{"formula": "rutile GeO2", "case": "titanium–vacancy pair moving on the germanium sublattice, path: the lowest for long-range travel along one line, charge -4", "xc": "hybrid DFT (HSE06)", "remark": "a rival form or path lies close; not checked against measurements", "lowest principal value of the saddle's elastic dipole less the ground state's orientation average (positive if it expands the crystal) [eV]": -4.1, "middle principal value of the saddle's elastic dipole less the ground state's orientation average (positive if it expands the crystal) [eV]": 1.9, "highest principal value of the saddle's elastic dipole less the ground state's orientation average (positive if it expands the crystal) [eV]": 18.3}
{"formula": "diamond (C)", "case": "tin–vacancy pair moving on the carbon sublattice, path: the lowest for long-range travel, charge -2", "xc": "hybrid DFT (HSE06)", "remark": "depends on the cell's size; the same calculation in r2SCAN missed its lab check", "lowest principal value of the saddle's elastic dipole less the ground state's orientation average (positive if it expands the crystal) [eV]": -28.9, "middle principal value of the saddle's elastic dipole less the ground state's orientation average (positive if it expands the crystal) [eV]": 29.5, "highest principal value of the saddle's elastic dipole less the ground state's orientation average (positive if it expands the crystal) [eV]": 49.9}
{"formula": "HfZrO4", "sg": "Pc, monoclinic", "case": "interstitial argon (Ar_i) diffusion, an ordered alloy, path: the lowest for long-range travel along one line, charge 0", "xc": "DFT (r2SCAN)", "remark": "depends on the cell's size; a rival form or path lies close; not checked against measurements", "lowest principal value of the saddle's elastic dipole less the ground state's orientation average (positive if it expands the crystal) [eV]": -14.3, "middle principal value of the saddle's elastic dipole less the ground state's orientation average (positive if it expands the crystal) [eV]": 4.3, "highest principal value of the saddle's elastic dipole less the ground state's orientation average (positive if it expands the crystal) [eV]": 9.6}
{"formula": "Rh", "case": "interstitial oxygen (O_i) diffusion, path: the lowest for long-range travel", "xc": "RPBE", "remark": "the same calculation in PBEsol missed its lab check", "lowest principal value of the saddle's elastic dipole less the ground state's orientation average (positive if it expands the crystal) [eV]": -5.0, "middle principal value of the saddle's elastic dipole less the ground state's orientation average (positive if it expands the crystal) [eV]": 4.6, "highest principal value of the saddle's elastic dipole less the ground state's orientation average (positive if it expands the crystal) [eV]": 4.6}